{"compound": "AlNiGd", "space_group": "P-62m, #189", "method": "DFT (PBEsol)", "formation energy [eV atom⁻¹]": -0.59}